Crystal; Space group; System; Method; Nearest-neighbour Pd–O distance, charge state +2 [Å]; off-center distance of the Pd dopant, charge state +2 [Å]; Nearest-neighbour Pd–O distance, charge state +1 [Å]; off-center distance of the Pd dopant, charge state +1 [Å]; Nearest-neighbour Pd–O distance, charge state 0 [Å]; off-center distance of the Pd dopant, charge state 0 [Å]
ordered inverse spinel Zn₂SnO₄; P4₁22, tetragonal; Pd dopant on a Zn site (PdZn), on the 4a site with 6 O neighbours at a mean 2.13 Å; DD-RSH-CAM; 1.97; 0.12; 2.01; 0.11; 2.04; 0.11